r²SCAN predicts that D022 TiAl3 [I4/mmm, no. 139] has a DOS within ~0.4 eV of E_F of 0.420 states/eV per atom.

N12 predicts that the neutral point defect V_O (10-fold site) in SrPuO4 [R-3m, no. 166] (supercell of 24 atoms) (remark: doubtful) has a DOS within ~0.4 eV of E_F of 0.529 states/eV per atom and a DOS spin polarization near E_F of 100 %.

GGA-PBEsol predicts that Si substituting for Ge in Sc4Ge2Sb [I-42d] (1 in 8) has a DOS within ~0.4 eV of E_F of 0.731 states/eV per atom.

GGA-PBEsol gives the neutral point defect Mo_Ni in MoNiAu2 [P4mm, no. 99] (supercell of 32 atoms) (remark: doubtful: the cells may differ in a second way, such as a distortion that only some of them made, so their differences needn't come from the stated change) a DOS within ~0.4 eV of E_F of 0.670 states/eV per atom.

MVS predicts that Mo substituting for Mn in MnAl6 [Cmcm] (1 in 4) has a DOS within ~0.4 eV of E_F of 0.276 states/eV per atom.

BLYP gives the point defect Sb_Si (site 2 of 2) in W2TiSi2C5 [P3m1, no. 156] (substituted fraction x = 1/8) a DOS within ~0.4 eV of E_F of 0.401 states/eV per atom.

SCAN+rVV10 gives FeAu5 [C2/m, no. 12] a DOS within ~0.4 eV of E_F of 0.475 states/eV per atom, a DOS spin polarization near E_F of -41.79 % and a largest single-site spin moment (m_max) of 3.292 μB.

r²SCAN gives the point defect H_O (next to 2 Cu) in Sr2CuO3 [Immm, no. 71] (6.67% H substitution) a DOS within ~0.4 eV of E_F of 0.153 states/eV per atom.

rVV10 gives V2Pt2SSe7 [Pm] a DOS within ~0.4 eV of E_F of 0.463 states/eV per atom, a DOS spin polarization near E_F of 47.92 % and a largest single-site spin moment (m_max) of 1.009 μB.

r²SCAN predicts that the neutral point defect V_Ag in AgSnF6 [P-1, no. 2] (supercell of 32 atoms) has a DOS within ~0.4 eV of E_F of 0.348 states/eV per atom.

r²SCAN+rVV10 predicts that the point defect Co_Ir in VIr3 [Pm-3m, no. 221] (substituted fraction x = 1/24) has a DOS within ~0.4 eV of E_F of 0.580 states/eV per atom.

HSEsol predicts that the point defect Y_Sc (6-fold site) in Sc7Cl12 [R-3, no. 148] (substituted fraction x = 1/14) has a DOS within ~0.4 eV of E_F of 0.452 states/eV per atom.